K3Br2ClF6 (C2/m) was studied in r2SCAN, where its mean electronic dielectric constant ε∞ equals 2.116 and its directionally averaged long-wavelength refractive index equals 1.455.
Within r2SCAN+D4, LiGaS2 (I-42d) is found to have a mean electronic dielectric constant ε∞ of 4.589, a directionally averaged long-wavelength refractive index of 2.142 and a ne − no of 0.061.
Within EV93, CaN6 (Fddd) is found to have a mean electronic dielectric constant ε∞ of 2.987 and a directionally averaged long-wavelength refractive index of 1.728.
Within PBEsol, MgCd3Se4 (P-43m) (remark: doubtful) is found to have a mean electronic dielectric constant ε∞ of 6.861 and a directionally averaged long-wavelength refractive index of 2.619.
KNaAg2C4N4 (P2/m) was studied in PBEsol, where its mean electronic dielectric constant ε∞ equals 2.750 and its directionally averaged long-wavelength refractive index equals 1.658.
Within PBEsol, Li4PbSb2 (R-3m) (remark: doubtful) is found to have a mean electronic dielectric constant ε∞ of 19.15 and a directionally averaged long-wavelength refractive index of 4.376.
MgCdSeS (Pmm2) was studied in r2SCAN+D4, where its mean electronic dielectric constant ε∞ equals 6.780 and its directionally averaged long-wavelength refractive index equals 2.604.
Lu2S2Se (Immm) was studied in PBEsol, where its mean electronic dielectric constant ε∞ equals 7.021 and its directionally averaged long-wavelength refractive index equals 2.650.
BeAu2I3Br (Cm) was studied in PBEsol (remark: doubtful), where its mean electronic dielectric constant ε∞ equals 6.114 and its directionally averaged long-wavelength refractive index equals 2.473.
Within LDA, Ag2AsPN4 (I-4) is found to have a mean electronic dielectric constant ε∞ of 6.637 and a directionally averaged long-wavelength refractive index of 2.576.
Ga4S4TeSe (Imm2) was studied in SOGGA, where its mean electronic dielectric constant ε∞ equals 5.953 and its directionally averaged long-wavelength refractive index equals 2.440.
KHI2 (I4/mcm) was studied in r2SCAN+D3(BJ)-ATM, where its mean electronic dielectric constant ε∞ equals 3.414, its directionally averaged long-wavelength refractive index equals 1.848 and its ne − no equals -0.271.
K2BaSnI6 (R3) was studied in PBEsol, where its mean electronic dielectric constant ε∞ equals 4.001, its directionally averaged long-wavelength refractive index equals 2.000 and its ne − no equals 0.007.
Within PBEsol, CaSnSe2 (R-3m) (remark: doubtful) is found to have a mean electronic dielectric constant ε∞ of 10.02, a directionally averaged lattice thermal conductivity κL at 300 K of 2.395 W/(m K), a phonon thermal conductivity perpendicular to the c-axis at 300 K of 2.288 W/(m K), a lattice thermal conductivity κL along c at 300 K of 2.611 W/(m K), a mean κ_lat of the monoisotopic crystal at T = 300 K of 2.431 W/(m K) and a directionally averaged long-wavelength refractive index of 3.166.
Within r2SCAN+D4, LaAuS2 (C2/m) is found to have a mean electronic dielectric constant ε∞ of 5.837 and a directionally averaged long-wavelength refractive index of 2.416.
Cs4Au2HCl (P2/m) was studied in PBEsol, where its mean electronic dielectric constant ε∞ equals 3.499 and its directionally averaged long-wavelength refractive index equals 1.870.